DFT results

According to r2SCAN, a (1 1 1)-oriented half-Heusler MnPtSn surface has a surface energy of 1.0 J/m².

At the r2SCAN+rVV10 level, a (2 1 1)-oriented B2 TiIr surface shows a surface energy of 1.9 J/m².

According to r2SCAN+U, the (10-13) surface of NiAsO3 [P-31m] has a surface energy of 0.9 J/m².

According to r2SCAN, a (3 1 0)-oriented Sr2Al2O5 surface [Ima2, No. 46] (remark: may be polar) has a surface energy of 1.9 J/m².

At the r2SCAN level, a (3 1 1)-oriented zincblende AlAs surface (remark: may be polar) shows a surface energy of 1.1 J/m².

According to r2SCAN+rVV10, the (111) surface of Ba3RuO6 [P21/c] has a surface energy of 0.7 J/m².

According to r2SCAN, a (1 1 -1)-oriented ScNb3O9 surface [P2_1/m, No. 11] has a surface energy of 0.7 J/m².

According to r2SCAN, a (1 1 0)-oriented MoZn surface [Fd-3m, No. 227] has a surface energy of 1.8 J/m².

According to r2SCAN+rVV10, a (1 1 2)-oriented ordered Sn0.75Ge0.25 surface [P-4m2, No. 115] has a surface energy of 0.9 J/m².

At the r2SCAN level, a (0 1 0)-oriented La3Ni3Al surface [Cmcm, No. 63] (spin polarization neglected) shows a surface energy of 0.9 J/m².

According to r2SCAN, a (10-11)-oriented ScRuAl surface [P-6m2, No. 187] has a surface energy of 1.3 J/m².

According to r2SCAN, the (0001) surface of Ta2Be17 [R-3m] has a surface energy of 2.6 J/m².